## HCOOH* → COOH* + H* step on the (111) facet of Rh precovered with 1.3 hfac per nm², 1.57 nm² cell, hfac: hexafluoroacetylacetonate
harmonic transition-state theory on optB88-vdW//rev-vdW-DF2 results
remark: the same calculation in rev-vdW-DF2 missed its lab check on clean surfaces' barriers
200 °C forward rate constant, log10(k/s⁻¹): 7.6
300 °C forward rate constant, log10(k/s⁻¹): 8.5
400 °C forward rate constant, log10(k/s⁻¹): 9.1
log10 of the backward rate constant in site⁻¹ s⁻¹ at 300 °C and unit coverages: 3.5

## oxygen vacancy near the a-Al2O3/β-Ga2O3(-201) interface, 3.3 Å into the β-Ga2O3 from interface 1, total charge +2, reaction: H in the O vacancy + H on a nearby anion → the vacancy + H2
HISS + transition-state theory with a kT/h prefactor results
remark: one path at one site in one model; not checked against measurements
log10 of the zero-point-energy-corrected forward reaction frequency in Hz (s⁻¹) at 125 °C: -7.3
log10 of the zero-point-energy-corrected forward reaction frequency in Hz (s⁻¹) at 400 °C: 1.2
log10 of the backward rate constant in s⁻¹, including ZPE correction, at 125 °C: 0.6
log10 of the backward rate constant in s⁻¹, including ZPE correction, at 400 °C: 5.9